First-principles data

amorphous InGaZnO4 of low density (4.75 g/cm³), O atom (bonded to 1 In, 1 Ga and 1 Zn; to 2 In, 1 Ga and 1 Zn without the defect; 2.35 Å from the defect) at an O vacancy holding one H (charge +1; as H on metal; the missing O was bonded to 1 In, 1 Ga and 2 Zn; nearest metals Zn at 1.7 Å, Zn at 1.9 Å, Ga at 2.2 Å, In at 2.5 Å and Zn at 3.1 Å) by LAK on r2SCAN geometries (remark: such values missed their lab check; a learned potential made the glass) -> nuclear quadrupole coupling constant C_Q of ¹⁷O 4.49 MHz